Calculated properties

formula & space group & theory & density [g/cm³] & mean distance to the nearest neighbour [Å] & lattice constant a [Å] & lattice constant b [Å] & lattice constant c [Å] & mean distance from In to its 4 nearest neighbours [Å] \\
\hline
orthorhombic GaIn3P2Sb2 & Fmm2 & GGA-PBEsol & 5.286 & 2.534 & 8.556 & 8.649 & 12.22 & 2.685 \\